α-cristobalite SiO2(101) with 4.9 single silanols per nm², recoil ejection of O from the surface, kick along the outward normal to the O atom, which has 2 O-Si bonds to the surface and lies 1.50 Å below the highest atom, 1.63 nm² cell at 0 K
functional: RPBE on r2SCAN geometries
remark: not checked against measurements
energy cost of removing a neutral oxygen atom with all atomic positions fixed: 8.81 eV